First-principles data

r2SCAN+rVV10 with HSE06 band edges gives P42/mnm SnO2(110) on Fm-3m Mg2Si(110) a valence band offset of SnO$_{2}$ with respect to Mg$_{2}$Si of -3.52 eV and a conduction band offset of SnO$_{2}$ with respect to Mg$_{2}$Si of -1.20 eV.
r2SCAN+rVV10 with HSE06 band edges predicts that the hexagonal MoSe$_{2}$(0001)/antifluorite K$_{2}$Te(111) interface has a valence band offset of MoSe$_{2}$ with respect to K$_{2}$Te of -0.60 eV and a conduction band offset of MoSe$_{2}$ with respect to K$_{2}$Te of -1.98 eV.
r2SCAN+rVV10 with dielectric-dependent hybrid r2SCAN band edges gives the zinc-blende BeTe(110)/tetragonal CdSiAs$_{2}$(110) interface (remark: not checked against measurements) a valence band offset of BeTe with respect to CdSiAs$_{2}$ of -0.22 eV and a conduction band offset of BeTe with respect to CdSiAs$_{2}$ of 0.96 eV.
r2SCAN+rVV10 gives the cubic GaP(110)/tetragonal InGaP$_{2}$(112) [zincblende (110)] interface (remark: not checked against measurements) a valence band offset of GaP with respect to InGaP$_{2}$ of -0.19 eV and a conduction band offset of GaP with respect to InGaP$_{2}$ of 0.20 eV.
r2SCAN+rVV10 with HSE06 band edges predicts that the TiSi2-type RuAl$_{2}$(111)/rhombohedral MnTiO$_{3}$(0001) interface has a valence band offset of RuAl$_{2}$ with respect to MnTiO$_{3}$ of 2.75 eV and a conduction band offset of RuAl$_{2}$ with respect to MnTiO$_{3}$ of -0.01 eV.
r2SCAN+rVV10 with HSE06 band edges gives the rhombohedral AlF$_{3}$(10$\bar{1}$4)/layered antiperovskite Na$_{4}$OI$_{2}$(001) interface a valence band offset of AlF$_{3}$ with respect to Na$_{4}$OI$_{2}$ of -7.18 eV and a conduction band offset of AlF$_{3}$ with respect to Na$_{4}$OI$_{2}$ of -0.16 eV.
r2SCAN+rVV10 with HSE06 band edges gives the cubic RuSi(100)/monoclinic Ba$_{3}$As$_{14}$(001) interface a valence band offset of RuSi with respect to Ba$_{3}$As$_{14}$ of 0.91 eV and a conduction band offset of RuSi with respect to Ba$_{3}$As$_{14}$ of -0.15 eV.
r2SCAN+rVV10 with HSE06 band edges predicts that the tetragonal ZrO$_{2}$(100)/zinc-blende ZnTe(110) interface has a valence band offset of ZrO$_{2}$ with respect to ZnTe of -3.52 eV and a conduction band offset of ZrO$_{2}$ with respect to ZnTe of 0.14 eV.